Simulation summary

Q: What does r²SCAN+U give for KCrTi2O6 (space group C2/m)?
A: The magnetic moment is 0.0 μB/atom.

Q: What does r²SCAN+rVV10 give for ScSCl (space group Pmmn)?
A: The density is 2.71 g/cm³, the energy above competing phases is -2 meV/atom and the cohesive energy is 5.22 eV/atom.

Task: estimate the r²SCAN+U result for Li$_3$CrCl$_6$ (space group C2/m) (remark: the magnetic order is undecided).
Answer: magnetic moment 0.3 μB/atom

Q: What does HSE06, on r²SCAN's cells give for TlVF$_6$ (space group R$\bar{3}$)?
A: The slope of the HSE06 band gap with pressure is -302 meV per GPa and the HSE06 gap's slope with the logarithm of the volume is 5.92 eV.